formula & space group & case & lab value & method & remark & magnetic moment per atom [μB/atom] \\
\hline
Nb-Co-Zn compound Nb2Co3Zn2 & No. 166 & (0001)-oriented surface, d_slab = 12.6 Å & - & r2SCAN+rVV10 & - & 0.15 \\
PbFCl-type CeOCl & - & (1 0 0)-oriented surface, d_slab = 6.0 Å & - & GGA-PBEsol & - & 0.33 \\
La3GeN & - & (100) slab, ca. 10 Å thick, in the ordered crystal's own setting, outermost La sites occupied by Ce & - & GGA-PBEsol & - & 0.19 \\
Dy-Ni-In compound DyNiIn2 & No. 63 & (0 0 1)-oriented surface, d_slab = 3.7 Å & - & r2SCAN meta-GGA & - & 1.31 \\
FeNiB (iron nickel boride) & No. 46 & - & - & GGA-PBEsol & - & 0.70 \\
NiTi2O5 (nickel titanium oxide) & No. 63 & (0 0 1)-oriented surface, d_slab = 14.8 Å & - & HISS & - & 0.25 \\
Co & No. 225 & - & saturation moment per atom 1.7 μB (close-packed cubic) & HSE06 hybrid DFT & - & 1.81 \\
Mn-Fe-Pd-Ni compound Mn2Fe2Pd3Ni & No. 22 & - & - & GGA-PBEsol & - & 1.86 \\
MnNb2S6 (manganese niobium sulfide) & No. 12 & - & - & DFT-LDA & not the ground state & 0.33 \\
Ta-Cr-Mo-Fe compound Ta2Cr2MoFe & No. 12 & - & - & DFT-LDA & - & 0.24 \\
L21 AlMn2Ti & - & (1 1 0)-oriented surface, d_slab = 4.2 Å & - & r2SCAN meta-GGA & doubtful & 1.17 \\
Cu2FeAlO4 (copper iron aluminum oxide) & No. 164 & - & - & r2SCAN+rVV10 & - & 0.62 \\
Rh-Co-Pt compound RhCo4Pt3 & No. 12 & (0 1 0)-oriented surface, d_slab = 6.6 Å & - & r2SCAN meta-GGA & - & 1.31 \\
CoPt2 & P-62m & - & - & GGA-PBEsol & - & 0.93 \\
Ca-Co-Ga compound Ca3Co4Ga2 & No. 12 & (1 1 0)-oriented surface, d_slab = 7.6 Å & - & HSE06 hybrid DFT & - & 0.67 \\
SrCuMnSe3 (strontium copper manganese selenide) & No. 11 & (0 1 0)-oriented surface, d_slab = 7.8 Å & - & HSE06 hybrid DFT & - & 0.67 \\
Rh4CoNi5 & C2/m & - & - & r2SCAN meta-GGA & - & 0.99 \\
MnFeB3 (manganese iron boride) & No. 63 & (0 0 1)-oriented surface, d_slab = 8.8 Å & - & HSE06 hybrid DFT & - & 0.99 \\
SrRhO4 (strontium rhodium oxide) & No. 15 & - & - & GGA-PBEsol & - & 0.23 \\
ZrMnP (zirconium manganese phosphide) & No. 62 & (0 1 0)-oriented surface, d_slab = 7.2 Å & - & r2SCAN meta-GGA & - & 0.92 \\
TbTaO4 & C2/c & (010) surface, 10.9 Å film & - & GGA-PBEsol & - & 1.00 \\
Fe-Pt-Ni compound FePt2Ni & No. 119 & (1 0 0)-oriented surface, d_slab = 5.6 Å & - & HISS & - & 1.27 \\
Na2Cu2CrTe4 (sodium copper chromium telluride) & No. 12 & (0 1 0)-oriented surface, d_slab = 5.9 Å & - & GGA-PBEsol & - & 0.37 \\
Fe-Pt compound FePt4 & No. 87 & (1 1 0)-oriented surface, d_slab = 4.3 Å & - & r2SCAN meta-GGA & - & 1.05 \\